amorphous Si44Ge19Te37 by r2SCAN with HSE06's shift (remark: a learned potential made the glass; this method failed a lab check: Tauc gap, between like materials) → theoretical Tauc gap 0.801 eV
amorphous La55Hf27Zr18 oxide by r2SCAN with HSE06's shift (remark: a learned potential made the glass) → theoretical Tauc gap 5.248 eV, refractive index at 633 nm 2.073
amorphous 66.7SiO2–19B2O3–14.3MgO (mol%) by r2SCAN with HSE06's shift (remark: a learned potential made the glass) → theoretical Tauc gap 7.231 eV, refractive index at 633 nm 1.502
amorphous Ge37Te55Se8 by r2SCAN with HSE06's shift (remark: a learned potential made the glass; this method failed a lab check: Tauc gap, between like materials) → theoretical Tauc gap 0.374 eV